Simulation summary

Compound; Symmetry; Case; Functional; Result
monoclinic C4Ta3Ti5; Cm; substitutional Si impurity at the C site (next to 2 Ta and 4 Ti), 1 in 8; MACE-MPA-0 (machine-learned potential); ΔE_sub 3.1 eV
trigonal AsIn4N3; P3m1; (11-20) facet, 9.2 Å film; DFT (r2SCAN); "average nearest-neighbor distance 2.184 Å; film thickness (nucleus to nucleus) 9.068 Å; shortest interatomic distance 2.048 Å"
cubic HfK2O6Ta; Fm-3m; -; HISS; density of states within about 0.4 eV of the Fermi energy 0.391 states/eV per atom
Cd5S2Se2Te; Cm; (010) surface, 4.3 Å film; DFT (PBEsol); E_vac − E_CBM 3.7 eV